Computed values

1. low-density a-InGaZnO4 (ρ = 5.24 g/cm³), O atom (bonded to 2 In, 1 Ga and 1 Zn at 1.84 to 2.30 Å), undefected host, quenched structure no. 6: HSE06 on r2SCAN geometries (remark: such values missed their lab check; a learned potential made the glass) oxygen-17 quadrupolar coupling C_Q -3.06 MHz